At the harmonic transition-state theory on optB88-vdW//rev-vdW-DF2 level, the reaction AlHI2* → AlHI* + I* on Mo(110) (remark: the same calculation in rev-vdW-DF2 missed its lab check on barriers) shows a log10 of the reaction probability per collision from the gas (300 °C) of 0.0.